Calculated properties

crystal	symmetry	method	result
orthorhombic KRb3Pd2H4	No. 38	MACE-MPA-0 (machine-learned potential)	shear modulus (VRH average) 4.91 GPa; Young's modulus (Voigt–Reuss–Hill average) 13.46 GPa; highest Gamma-point phonon wavenumber of the calculated cell 1688 cm⁻¹; Rb2PdH2–K2PdH2 mixing energy (I4/mmm endmembers as reference) 2.860 meV per atom; Poisson's ratio ν_H in the Hill approximation 0.371; polycrystalline longitudinal elastic wave velocity v_l 2.567 km s⁻¹
rhombohedral HfSeH2	No. 166	MACE-MPA-0+D3(BJ) (machine-learned potential)	shear modulus (VRH average) 37.45 GPa; Young's modulus (Voigt–Reuss–Hill average) 92.01 GPa; second-order elastic constant C11 216.7 GPa; second-order elastic constant C12 74.59 GPa; second-order elastic constant C13 11.44 GPa; second-order elastic constant C33 44.75 GPa